DFT results

Fe2Pd6Cu [Fmmm] by r²SCAN => ratio of the second-greatest to the greatest of the three principal plasma energies 0.97, share of sunlight that a flat surface absorbs 33 %, transmittance of daylight through a film 10 nm thick 18 %, plasmonic quality −ε1/ε2 at 633 nm 0.37, reflectance at 633 nm 66 %, contrast of the reflectance between polarisations at 633 nm 1 points
Zr6In2N [#225] by Meep, on r2SCAN => wire-grid extinction ratio at 365 nm 24.9 dB, wire-grid transmittance at 365 nm 66 %
Ti5ON4 [#87], spin-orbit: if heavy by linear response in r2SCAN => electron-phonon coupling λ 0.74
Na2PdSn [F-43m] by r²SCAN => volume 20.0 Å³ per atom
HgTiO3 (mercury titanate) [#148] by r2SCAN+rVV10 => energy above competing phases 47 meV/atom
Zn4NiS5 [#5] by HSE06 => calculated band gap 2.08 eV
CuScO3 [Pnma], start: r²SCAN by spin-polarised G₀W₀@r2SCAN (with PBEsol+U's spin-orbit coupling added) => band gap by G0W0 from r2SCAN with spin-orbit coupling 1.55 eV, splitting of the conduction edge between the spins by G0W0 from r2SCAN with spin-orbit coupling 0.00 eV, margin from the conduction edge up to the lowest empty d level by G0W0 from r2SCAN with spin-orbit coupling 0.00 eV
LiMgAl6 [#225], spin-orbit: if heavy by r²SCAN => logarithmic mean energy of the phonons that couple in r2SCAN, with any correction for spin-orbit coupling 25.4 meV, London penetration depth without defects in r2SCAN, with any correction for spin-orbit coupling 26 nm, coherence length without defects in r2SCAN, with any correction for spin-orbit coupling 1193 nm, spread of the superconducting gap over the Fermi surface in r2SCAN, with any correction for spin-orbit coupling 24 %, product of λ and the phonons' mean square energy in r2SCAN, with any correction for spin-orbit coupling 358 meV²
Fe9Al3S16 [P-4m2], (100) surface by r²SCAN => surface energy 0.60 J/m²
K7Ba5Cu7O12 [Cm] by r2SCAN+U => shear modulus 21 GPa, Young's modulus 56 GPa
Be2SiO4 [Pmn21] by r²SCAN => lattice thermal conductivity in its best direction at 300 K by the Boltzmann equation in r2SCAN 86.87 W/(m K)
TlAgBi2Te4 [#166] by r2SCAN+rVV10 => net magnetic moment 0.00 μB per atom
ordered Mg0.25Zn0.75Sb [#4] by HSE06 => calculated band gap 0.67 eV
RbZrF5 [#2] by PBE0 => static dielectric constant 9.9
Be5Te4Se [I-4] by r2SCAN+rVV10 => bulk modulus 64 GPa
SrCd2As2(01-11) surface [#164] by r2SCAN+rVV10 => ionization potential 3.97 eV
Na4OI2 [I4/mmm] by DD-r2SCANH with spin-orbit coupling => calculated band gap 5.23 eV
Sn4O3S [R3] by TASK => calculated excess of the least direct gap over the band gap in TASK 0.36 eV
Li2Be2AsP [P4/nmm] by r²SCAN => bulk modulus 61 GPa
KV4O10F [#8] by r²SCAN => density 2.87 g/cm³, energy above competing phases 36 meV/atom, cohesive energy 5.58 eV/atom
Li2Mn3CoNi3Ga2Ge [Imm2] by r²SCAN => net magnetic moment 1.05 μB per atom
CrMoSe2S2(10-11) surface [#187] by r2SCAN+rVV10 => surface energy 1.08 J/m²
HfZr2O3 [#162] by r²SCAN => volume 12.6 Å³ per atom
AgVTeO6 [#33], temperature: 300 by Boltzmann equation in PET-MAD, on a structure that the potential relaxed and DFT didn't => mean lattice thermal conductivity at 300 K by the Boltzmann equation in a learned potential 2.40 W/(m K), lattice thermal conductivity in its best direction at 300 K by the Boltzmann equation in a learned potential 3.23 W/(m K), lattice thermal conductivity in its worst direction at 300 K by the Boltzmann equation in a learned potential 1.92 W/(m K), ratio of the best direction's lattice thermal conductivity to the worst's at 300 K by the Boltzmann equation in a learned potential 1.69, mean lattice thermal conductivity with one isotope of each element at 300 K by the Boltzmann equation in a learned potential 2.40 W/(m K), mean width of the phonons, as a share of their frequency, at 300 K by the Boltzmann equation in a learned potential 3.69 %
Zr3W2N8(110) surface [#64] by r²SCAN => surface energy 1.52 J/m²
Cd2FeNbO6 [#146] by r2SCAN+U, at 0 K, by one route => spontaneous polarisation 48.0 μC/cm²
AcZnIn [#186] by r2SCAN+rVV10 => volume 27.9 Å³ per atom
HfTaN2 [#194] by r²SCAN => spin polarisation of the current, negative for the minority spin 0.00 %, lowest plasma frequency of any direction 4.77 eV, highest plasma frequency of any direction 5.94 eV, resistivity times mean free path 10.0 10⁻¹⁶ Ω m², resistivity times mean free path, along the best axis 7.3 10⁻¹⁶ Ω m², resistivity times mean free path, along the worst axis 12.3 10⁻¹⁶ Ω m²
Fe2Ni [#71] by r²SCAN => net magnetic moment 2.17 μB per atom
MgRhBi [Pnma] by r2SCAN+rVV10, with independent particles => film's extinction coefficient k at 193 nm 2.14, film's refractive index n at 193 nm 1.59, thickness for an optical density of 3 at 193 nm 50 nm
Tb2PBr2 [P-3m1] by r²SCAN => bulk modulus 23 GPa
Mo2O3 (molybdenum sesquioxide) [#167] by r2SCAN+U => free path beyond which half of the heat is carried at 300 K by the Boltzmann equation in r2SCAN+U 101.7 nm, share of the heat-carrying phonons' scattering that is by four-phonon collisions at 300 K by the Boltzmann equation in r2SCAN+U 2.0 %